Simulation summary

Ti₂TaSb (titanium tantalum antimonide) [P4/mmm]; optB88-vdW; V/N: 18.4 Å^3/atom
SrCaO2 [P4/mmm], at 8 GPa; r2SCAN meta-GGA; V/N: 14.7 Å^3/atom
La2AsS [P4/mmm]; r2SCAN meta-GGA; C13: 24.25 GPa; C33: 183.4 GPa; C44: 30.73 GPa; Poisson's ratio (Voigt–Reuss–Hill average): 0.254; longitudinal sound speed in the polycrystalline material: 4.863 km/s; isotropic aggregate VS: 2.793 km/s
Cs₂SrZnBr₆ (cesium strontium zinc bromide) [Fm3̄m]; DFT (PBEsol); electron effective mass m*: 0.31 mₑ
AlIn3Ge2S2 [C2]; DSH; computed smallest direct gap: 1.095 eV
Au₂Bi₂CsK₂Rb [Pm]; MACE-MPA-0+D3(BJ) (machine-learned potential); G_VRH: 6.56 GPa; VRH-averaged elastic modulus E: 17.57 GPa; ω_max(Γ) of the simulation cell: 151.3 cm-1; alloy formation enthalpy from the Pm parent compounds CsK₃Au₂Bi₂ and CsRb₃Au₂Bi₂: 3.544 meV/atom; Poisson's ratio (Voigt–Reuss–Hill average): 0.340; longitudinal sound speed in the polycrystalline material: 2.096 km/s
Pd₃Cu intermetallic [Pmm2]; r2SCAN meta-GGA; V/N: 14.2 Å^3/atom
PtRu₃ intermetallic [Pm3̄m]; r2SCAN meta-GGA; N(E) within ~0.2 eV of EF: 0.972 states/eV per atom; average vF: 6.295 10⁵ m/s; direction-averaged Drude plasma frequency: 8.988 eV; ρ × λ (directional average): 4.098 10⁻¹⁶ Ω m²